Simulation summary

Crystal	Space group	System	Method	Remark	Absolute Seebeck coefficient S(T = 300 K) at doping level N = 1e+18 cm⁻³ [uV/K]	Absolute Seebeck coefficient S(T = 300 K) at doping level N = 1e+19 cm⁻³ [uV/K]	Absolute Seebeck coefficient S(T = 300 K) at doping level N = 1e+20 cm⁻³ [uV/K]	Absolute Seebeck coefficient S(T = 300 K) at doping level N = 1e+21 cm⁻³ [uV/K]
cubic Sc2(CO3)3	I213	CB electrons	r2SCAN with spin–orbit coupling	The electrons are so heavy that they may hop rather than move in bands, which the calculation assumes	-811	-613	-414	-219